Computed values

LaY5Al2O12 (Cm) by RPBE (remark: doubtful: it includes the strain energy of another functional's geometry) => E_mix (ref. La3AlO6 and Y3AlO6, both Cmc21) 10.02 meV per atom